Calculated properties

Q: What does r²SCAN ΔSCF on r²SCAN+rVV10 geometries give for a surface O atom (bonded to H and Si, and to Al of the adsorbate; 0.1 Å below the adsorbate-free surface's top heavy atom) beside the adsorbed product of the step O-AlMe2* + N2O → O-AlMe(OMe)* + N2 (earlier: AlMe3 monomer binds at O-H and loses Me as CH4) on α-cristobalite SiO2(101) with 4.9 Q³ silanols/nm² (θ = 0.61 nm⁻²) (remark: its lab check passed, but had no case like this; the product may have lower forms)?
A: The EB(O 1s) (adsorbate-free surface E_vac = 0, calibrated to one experimental line) is 540.08 eV, the O 1s binding energy shift relative to the substrate peak is 2.11 eV, the initial-state contribution to the substrate-referenced oxygen 1s binding-energy shift is 1.76 eV and the ΔBE_final(O 1s) vs. substrate peak is 0.35 eV.

Task: estimate the harmonic transition-state theory on r²SCAN+rVV10//rev-vdW-DF2 result for the reaction Rh(CH2CHCHCH2)(Cp)* → Rh(cyclo[CCHCHCHCH])(CH2CHCHCH2)* + H* on Rh(211) precovered with 7.9 NH per nm² (1.78 nm² cell) (remark: the same calculation in rev-vdW-DF2 missed its lab check on clean surfaces' barriers; the slab's lower magnetic state isn't used; may be too fast, as any rise to the separated fragments isn't counted).
Answer: log10 of the rate constant of the forward reaction in s⁻¹ at 200 °C 8.4, log10 of the rate constant of the forward reaction in s⁻¹ at 300 °C 8.9, log10 of the rate constant of the forward reaction in s⁻¹ at 400 °C 9.3 and log10 of the reactive sticking coefficient at 300 °C, neglecting site blocking by the layer 0.0